When a (11-20)-oriented surface of ordered Ga0.6Al0.4P (space group R3m) (7.7 Å slab) is calculated with r2SCAN, the conduction band minimum below the vacuum level is 4.25 eV.
We ran PW91 on a (010)-oriented surface of OsSe2 (space group Pnnm) (11.9 Å slab) (remark: doubtful: the gap is so narrow that the bands may be crossed or inverted) and found that its calculated Eg (direct) is 0.410 eV.